{"formula": "KScO₂", "sg": "R3̄m", "case": "-1.6% biaxial strain in the (0001) plane", "xc": "MACE-MPA-0 (machine-learned potential)", "ΔE vs. the undeformed cell [meV/atom]": 6.520, "mean in-plane stress (negative in compression) [GPa]": -4.718}
{"formula": "MoSTe", "sg": "P3̄m1", "case": "+1.6% biaxial strain in the (0001) plane, other dimensions held", "xc": "LDA", "ΔE vs. the undeformed cell [meV/atom]": 7.422, "mean in-plane stress (negative in compression) [GPa]": 3.478}